DFT (PBEsol) gives ordered CuZn$_{1.5}$Hg$_{0.5}$BSe$_4$ (space group C2, monoclinic) an E$_f$ of -0.31 eV per atom. MACE-MPA-0 (machine-learned potential) gives neutral antisite Hg on the Ir sublattice (Hg$_{\mathrm{Ir}}$) in HgIr$_2$O$_6$ (space group P$\bar{3}$1m, trigonal) (supercell size: 27 atoms, reference: pure elements) a formation enthalpy of 2.68 eV. DFT (r2SCAN) gives a (110)-oriented V$_2$Sr$_2$O$_7$ surface (space group C2/m, monoclinic) (5.9 Å thick film) an E$_{surf}$ of 0.63 J/m2. DFT (PBEsol) gives a (110)-oriented BiAu$_2$Mg surface (space group P4/mmm, tetragonal) (7.3 Å thick film) (remark: doubtful) a work function φ of 4.21 eV. DFT (PBEsol) gives a (001)-oriented PdSrP surface (space group P2$_1$3, cubic) (6.4 Å thick film) a work function φ of 3.81 eV. r2SCAN+D3(BJ) predicts that a Sb-on-Pt substitution (Sb$_{\mathrm{Pt}}$) in PtS$_2$O$_8$ (space group C2/m, monoclinic) (1/4 substitution) has a total magnetization of the cell of 1 μB and a max. atomic spin moment m$_s$ of 0.222 μB. SG4 gives Hf3Zr2TiGe3 (space group Amm2) a calculated electronic band gap of 0.00 eV. hybrid DFT (HSE06) gives a neutral missing Se atom (v$_{\mathrm{Se}}$) in a sheet of BiSeBr (calculated in a cell of 36 atoms) a thickness t measured between outermost atomic centres of 3.437 angstrom, an avg. 1NN radial relaxation around the defect (+ outward, − inward) of -0.154 angstrom and a maximum host-atom displacement of 0.175 angstrom. DFT (r2SCAN) gives a neutral missing Ag atom (v$_{\mathrm{Ag}}$) in AgNaF$_2$ (space group P6$_3$/mmc, hexagonal) (supercell size: 32 atoms, reference: pure elements) (remark: doubtful: it includes the strain energy of another functional's geometry) a formation enthalpy of 1.29 eV. hybrid DFT (HSE06) predicts that a neutral In vacancy (site 3 of 3) in In7AlP8 (space group Fmm2) (32-atom cell) has a calculated largest gap near E$_F$ of 1.410 eV and a calculated HOMO-LUMO gap of 0.000 eV. DFT (r2SCAN) predicts that a neutral missing Mn atom (v$_{\mathrm{Mn}}$) in Rh$_3$MnCa$_2$ (space group R$\bar{3}$m, rhombohedral) (calculated in a cell of 36 atoms) has a DOS within ~0.4 eV of E$_F$ of 0.657 states/eV per atom, a spin polarisation near the Fermi level of 7.43 %, a total magnetization of the cell of 3.149 μB and a max. atomic spin moment m$_s$ of 3.643 μB. DFT (r2SCAN) gives a neutral missing Al atom (v$_{\mathrm{Al}}$) (site 2 of 2) in ordered Sc$_{0.2}$In$_{0.4}$Al$_{0.4}$N (space group Cm, monoclinic) (calculated in a cell of 30 atoms) an avg. 1NN radial relaxation around the defect (+ outward, − inward) of 0.197 angstrom and a maximum host-atom displacement of 0.272 angstrom. DFT (r2SCAN) predicts that a (0001)-oriented AlTaSi surface (space group P3$_2$12, trigonal) (11.2 Å thick film) has an E$_{surf}$ of 2.12 J/m2. DFT (r2SCAN) predicts that a neutral Au vacancy in TiAu2Sn (space group P4/mmm) (32-atom cell, from the pure elements) has a formation enthalpy of 0.73 eV. PET-OMat-S (machine-learned potential) predicts that the (001) surface of NiCuAl (space group Cmcm) (5.7 Å film) has an E$_{surf}$ of 1.79 J/m2. DFT (r2SCAN) predicts that a (11$\bar{2}$0)-oriented ordered Na$_{0.5}$Li$_{0.5}$O surface (space group P6$_3$/mmc, hexagonal) (6.6 Å thick film) has a valence band maximum below the vacuum level of 3.86 eV. r2SCANh gives a neutral Sr vacancy in SrH2S2 (space group P-3m1) (45-atom cell) a calculated largest gap near E$_F$ of 4.013 eV and a total magnetization of the cell of 2 μB. hybrid DFT (HSE06) gives a neutral missing Nb atom (v$_{\mathrm{Nb}}$) in Ti$_2$NbSi$_3$C$_6$ (space group P3m1, trigonal) (supercell size: 48 atoms, reference: pure elements) (remark: doubtful: it includes the strain energy of another functional's geometry) a formation enthalpy of 4.12 eV. hybrid DFT (HSE06) predicts that a (11$\bar{2}$0)-oriented AuLaAsH surface (space group P3m1, trigonal) (6.5 Å thick film) has a calculated E$_g$^dir of 1.386 eV. mBEEF predicts that a (0001)-oriented Hg$_3$Yb surface (space group P6$_3$/mmc, hexagonal) (9.9 Å thick film) has a work function φ of 4.02 eV. DFT (r2SCAN) gives Pb substituting for In in Ge2BiInTe5 (space group P3m1) (1 in 4) a DOS within ~0.4 eV of E$_F$ of 0.231 states/eV per atom. WC predicts that W substituting for Sc (12-fold site) in Sc4PdIn3 (space group P4/mmm) (25% W) has a DOS within ~0.4 eV of E$_F$ of 0.997 states/eV per atom. hybrid DFT (HSE06) gives N substituting for C (next to 6 V) in VTaCSi (space group P-3m1) (1 in 8) a substitution energy E$_{sub}$ of -0.55 eV. PET-OMat-S (machine-learned potential) predicts that neutral antisite Sr on the Bi sublattice (Sr$_{\mathrm{Bi}}$) in Bi$_2$Sc$_2$Sr$_2$S (space group I4/mmm, tetragonal) (supercell size: 35 atoms, reference: pure elements) has a formation enthalpy of 3.80 eV.